We ran DFT (PBEsol) on the (10-10) surface of AlVC2 (space group P63mc) (5.7 Å film) and found that its E_vac − E_CBM is 4.82 eV. We ran DFT (PBE) on ordered LiAl0.5In0.5Se2 (space group I-4) and found that its bulk modulus B is 34 GPa. We ran PET-OMat-S (machine-learned potential) on GdCo2Ni3 (space group Cmmm) (remark: not the ground state) and found that its cell volume per atom is 13.8 Å³ per atom. When tin carbide (SnC) (space group R3m) is calculated with hybrid DFT (HSE06), the theoretical largest gap near EF is 1.492 eV and the theoretical energy of the lowest unoccupied state relative to the highest occupied state is 1.492 eV.